Computed values

Q: What does HSE06-D3(BJ) on r2SCAN+rVV10 geometries give for one Ne atom on free-standing pristine monolayer InSe (in its energy well inside the pore)?
A: The computed gap between the filled and empty levels at Γ (in a periodic sheet of 64 atoms) is 2.39 eV.